Calculated properties

Q: What does PBE0-D3(BJ) give for the gas-phase reaction GaI3 → GaI2 + I?
A: The Ga-I bond distance to the departing ligand in the reactant complex is 2.463 angstrom, the total Wiberg-Mayer bond order to the leaving ligand is 1.11, the relaxed force constant of the dissociating bond is 172 N/m, the sum of Bader atomic charges over the leaving ligand in the reactant is -0.36 e and the vertical bond dissociation energy, electronic energy only is 298 kJ/mol.